Simulation summary

When a vacancy–C defect pair (V(Ru)–C(i)) in hexagonal Ru (space group P6_3/mmc) is calculated with DFT-PBEsol (remark: not checked against measurements), the formation energy relative to the most stable C site is 2.05 eV.